Simulation summary

## the product complex of the gas-phase ligand exchange Mo(CH2CHCH2)Cp(CO)2 + SiCl4 → MoCpCl(CO)2 + SiCl3CH2CHCH2, singlet
ωB97M-V//ωB97X-D3(BJ) results
remark: not checked against measurements
enthalpy minus the summed enthalpies of the isolated reactants, all at 298 K: -6.5 kJ mol⁻¹

## the reactant complex of the gas-phase ligand exchange SnH3Cl + AlH3 → SnH4 + AlH2Cl, singlet
PBE0-D3(BJ)//ωB97X-D3(BJ) results
remark: not checked against measurements
enthalpy minus the summed enthalpies of the isolated reactants, all at 298 K: -53.7 kJ mol⁻¹

## pre-reaction complex of the gas-phase ligand exchange GaF3 + SiCl(CH3)3 → GaClF2 + SiF(CH3)3, singlet state
PBE0-D3(BJ)//ωB97X-D3(BJ) results
remark: not checked against measurements
enthalpy minus the summed enthalpies of the isolated reactants, all at 298 K: -80.2 kJ mol⁻¹

## product complex of the gas-phase protolysis Sn(N(CH3)2)4 + N2H4 → Sn(N(CH3)2)3(NH2NH) + HN(CH3)2, singlet state
r²SCAN-D4//ωB97X-D3(BJ) results
remark: not checked against measurements
enthalpy minus the summed enthalpies of the isolated reactants, all at 298 K: -46.1 kJ mol⁻¹

## product complex of the gas-phase protolysis Ta((CH3)3CN)(N(CH3)2)3 + N2H4 → Ta((CH3)3CN)(N(CH3)2)2(NH2NH) + HN(CH3)2, singlet state
PW6B95-D3(BJ)//ωB97X-D3(BJ) results
remark: not checked against measurements
enthalpy minus the summed enthalpies of the isolated reactants, all at 298 K: -68.3 kJ mol⁻¹

## the product complex of the gas-phase ligand exchange NiCl2 + AlH(CH3)2 → NiHCl + Al(CH3)2Cl, triplet
PW6B95-D3(BJ)//ωB97X-D3(BJ) results
remark: not checked against measurements
enthalpy minus the summed enthalpies of the isolated reactants, all at 298 K: -173.2 kJ mol⁻¹

## the reactant complex of the gas-phase ligand exchange ReCl5 + Zn(C2H5)2 → Re(C2H5)Cl4 + Zn(C2H5)Cl, triplet
r²SCAN-D4//ωB97X-D3(BJ) results
remark: not checked against measurements; strong spin-orbit coupling is left out
enthalpy minus the summed enthalpies of the isolated reactants, all at 298 K: -25.0 kJ mol⁻¹

## the reactant complex of the gas-phase abstraction Ru(PhEt)(chd) + F → Ru(cyclo[C(CH2CH2)CHCHCHCHCH])(chd) + HF, doublet; PhEt: ethylbenzene, chd: 1,3-cyclohexadiene
r²SCAN-D4//ωB97X-D3(BJ) results
remark: not checked against measurements
enthalpy minus the summed enthalpies of the isolated reactants, all at 298 K: -258.8 kJ mol⁻¹

## the reactant complex of the gas-phase protolysis ZnCl2 + (CH3)3CNH2 → Zn((CH3)3CNH)Cl + HCl, singlet
PW6B95-D3(BJ)//ωB97X-D3(BJ) results
remark: not checked against measurements
enthalpy minus the summed enthalpies of the isolated reactants, all at 298 K: -106.3 kJ mol⁻¹

## the reactant complex of the gas-phase protolysis Nb(NH2)2Cl3 + NH3 → Nb(NH2)3Cl2 + HCl, singlet
ωB97M-V//ωB97X-D3(BJ) results
remark: not checked against measurements
enthalpy minus the summed enthalpies of the isolated reactants, all at 298 K: -96.3 kJ mol⁻¹

## product complex of the gas-phase protolysis Rh(EtCp)(CO)2 + CH3CH2OH → Rh(CH3CH2O)(CO)2 + EtCpH, singlet; EtCpH: 1-ethylcyclopentadiene
PBE0-D3(BJ)//ωB97X-D3(BJ) results
remark: not checked against measurements
enthalpy minus the summed enthalpies of the isolated reactants, all at 298 K: 73.1 kJ mol⁻¹

## post-reactive complex for HfI4 + Ga(CH3)3 → Hf(CH3)I3 + Ga(CH3)2I (ligand exchange, gas phase), singlet state
r²SCAN-D4//ωB97X-D3(BJ) results
remark: not checked against measurements
enthalpy minus the summed enthalpies of the isolated reactants, all at 298 K: -41.7 kJ mol⁻¹

## intermediate of the gas-phase ligand exchange MoCp2Cl2 + AlH3 → MoHCpCl2 + AlH2Cp, singlet state, after bond formation but before bond cleavage
PBE0-D3(BJ)//ωB97X-D3(BJ) results
remark: not checked against measurements
enthalpy minus the summed enthalpies of the isolated reactants, all at 298 K: -13.9 kJ mol⁻¹

## product complex of the gas-phase protolysis Rh(CH2CHCHCH2)Cp + PH3 → Rh(CH2CHCHCH2)(PH2) + CpH, singlet state
ωB97M-V//ωB97X-D3(BJ) results
remark: not checked against measurements
enthalpy minus the summed enthalpies of the isolated reactants, all at 298 K: 35.5 kJ mol⁻¹

## the reactant complex of the gas-phase protolysis MoOCl3 + N2H4 → MoO(NH2NH)Cl2 + HCl, doublet
ωB97M-V//ωB97X-D3(BJ) results
remark: not checked against measurements
enthalpy minus the summed enthalpies of the isolated reactants, all at 298 K: -139.6 kJ mol⁻¹

## product complex of the gas-phase ligand exchange Cu(dmap)2 + Zn(C2H5)2 → Cu(C2H5)(dmap) + Zn(C2H5)(dmap), doublet; dmap: 1-dimethylamino-2-propoxide
r²SCAN-D4//ωB97X-D3(BJ) results
remark: not checked against measurements
enthalpy minus the summed enthalpies of the isolated reactants, all at 298 K: -118.2 kJ mol⁻¹

## the reactant complex of the gas-phase reaction Hf(CH3O)3Cp + cyclo[NHSiH2NHSiH2] → Hf(NHSiH2NHSiH2OCH3)(CH3O)2Cp, singlet; second reactant: a molecular model of a silazane ring of two Si; surface modeled: silicon nitride
PBE0-D3(BJ)//ωB97X-D3(BJ) results
remark: not checked against measurements; a structure keeps a stray imaginary mode
enthalpy minus the summed enthalpies of the isolated reactants, all at 298 K: -32.0 kJ mol⁻¹

## pre-reaction complex of the gas-phase ligand exchange WH(O)F3 + AlH3 → WH2(O)F2 + AlH2F, singlet state
ωB97M-V//ωB97X-D3(BJ) results
remark: not checked against measurements
enthalpy minus the summed enthalpies of the isolated reactants, all at 298 K: -103.5 kJ mol⁻¹

## entrance-channel complex of the gas-phase MoO2I2 + H2O2 → MoO2(OOH)I + HI protolysis, singlet state
ωB97M-V//ωB97X-D3(BJ) results
remark: not checked against measurements
enthalpy minus the summed enthalpies of the isolated reactants, all at 298 K: -34.6 kJ mol⁻¹

## the product complex of the gas-phase silylation Ir(cod)Cp + SiH4 → Ir(SiH3)(cod) + CpH, singlet; cod: 1,5-cyclooctadiene
PBE0-D3(BJ)//ωB97X-D3(BJ) results
remark: not checked against measurements
enthalpy minus the summed enthalpies of the isolated reactants, all at 298 K: -21.2 kJ mol⁻¹

## entrance-channel complex of the gas-phase Mo(OH)2Cl3 + H2O → Mo(OH)3Cl2 + HCl protolysis, doublet spin state
r²SCAN-D4//ωB97X-D3(BJ) results
remark: not checked against measurements
enthalpy minus the summed enthalpies of the isolated reactants, all at 298 K: -62.7 kJ mol⁻¹

## reactant complex of the gas-phase reaction Ru(C2H5)Cp(CO)2 + Si(CH3)(OSiH3)3 → Ru(CH3)Cp(CO)2 + Si(OSiH3)3(CH2CH3), singlet; second reactant: a molecular model of a methyl; surface modeled: a low-k organosilicate
PW6B95-D3(BJ)//ωB97X-D3(BJ) results
remark: not checked against measurements
enthalpy minus the summed enthalpies of the isolated reactants, all at 298 K: -24.9 kJ mol⁻¹

## the product complex of the gas-phase abstraction MoI4 + SiCl3 → MoI3 + SiCl3I, quartet
ωB97M-V//ωB97X-D3(BJ) results
remark: not checked against measurements
enthalpy minus the summed enthalpies of the isolated reactants, all at 298 K: -135.5 kJ mol⁻¹

## reactant complex of the gas-phase insertion MoH2(EtCp)2 + SiF2 → MoH(SiHF2)(EtCp)2, singlet state
PBE0-D3(BJ)//ωB97X-D3(BJ) results
remark: not checked against measurements
enthalpy minus the summed enthalpies of the isolated reactants, all at 298 K: -66.4 kJ mol⁻¹